Simulation summary

compound, case, theory, remark, "Hf 4f7/2 binding energy (referenced to the vacuum level of the adsorbate-free surface, calibrated to one measured line) [eV]"
"hydroxylated monoclinic HfO2(-111), with 2.3 terminal OH and 2.3 bridging OH per nm²", "surface Hf atom (bonded to 6 O, and to Cl of the adsorbate; 1.5 Å below the adsorbate-free surface's top heavy atom) beside intact adsorbed GeCl4, coverage 0.76 per nm²", PBEsol ΔSCF on r2SCAN+rVV10 geometries, "its lab check passed, but had no case like this; its calibration, in a metal, may not carry over; at best metastable, as a reacted form is lower; less sure for a transition metal in a compound", 21.24